Computed values

compound; symmetry; system; functional; remark; result
CuTi2S4; I41/amd; In replacing Cu (In_Cu), 1-in-4 replacement; DFT-r2SCAN; -; D(E) averaged from about 0.4 eV below to about 0.4 eV above EF 0.550 states/eV per atom
Y6Sc6In3SiN14; Cm; -; DFT (LDA); doubtful; largest atomic spin magnetic moment 0.000 μB
GeS; -; Pb replacing Ge (Pb_Ge) in a sheet, 1-in-16 replacement; HSE06@PBE; -; "calculated largest spacing between adjacent energy levels near the Fermi level 2.416 eV; calculated occupied-unoccupied gap 2.416 eV"
HfZrO4; Pmmn; (010) surface, 7.1 Å film; DFT (LDA); -; valence band maximum below the vacuum level 6.3 eV